According to RS-DDH, LiH3O2 (space group C2/m, monoclinic) has a calculated largest gap near EF of 9.303 eV and a calculated E_gap (HOMO-LUMO) of 9.303 eV.

According to rev-vdW-DF2, a neutral strontium-site vacancy in SrMoNiP2 (space group I-4m2, tetragonal) (cell size N_atoms = 25) has a DOS within ~0.4 eV of EF of 0.535 states/eV per atom.

According to TM, the (100) surface plane of Ba2Mn3As2O2 (space group I4/mmm, tetragonal) (7.8 Å slab) (remark: not the ground state) has a net magnetization of 1.0 Bohr magnetons per atom.

According to HSE06, the (110) surface of Cs2MnBr6 (space group Fm-3m) (11.2 Å film) has a largest on-site spin moment of 3.602 Bohr magnetons.

According to r2SCAN, substitutional nickel on the ruthenium site in tetragonal SRO (space group I4/mcm, tetragonal) (1 out of 8) (remark: doubtful) has an energy of substitution of -0.5 eV.

According to PBEsol, substitutional carbon on the nitrogen site (site 8 of 8) in ordered W1.5Mo1.5CrN4 (space group P3m1, trigonal) (4.17% C-doped) has a DOS within ~0.4 eV of EF of 0.475 states/eV per atom.

At the HSE06 level, neutral titanium on the hafnium site (next to 2 C and 4 N) in ordered Hf1.5Ti0.5CN (space group P4/mmm, tetragonal) (cell size N_atoms = 32) shows a DOS within ~0.4 eV of EF of 0.229 states/eV per atom.

At the PBEsol level, substitutional lanthanum on the barium site in Ba2SrAu (space group P4/mmm, tetragonal) (1 out of 16) shows an energy of substitution of 0.2 eV.